Computed values

PBE+D3(BJ) gives monoclinic Mg2CaCl6 (C2/m) a calculated band gap of 5.09 eV.
r2SCAN+D3(BJ) predicts that a (11-20) slab of trigonal AlB2P2As (P3m1) (d_slab = 8.7 Å) has a calculated band gap of 0.75 eV.
mBJ gives Na2TaNbO6 (C2) a calculated band gap of 4.85 eV.
PBE0 gives orthorhombic Na3SbSe2S2 (Fmm2) a calculated band gap of 3.12 eV.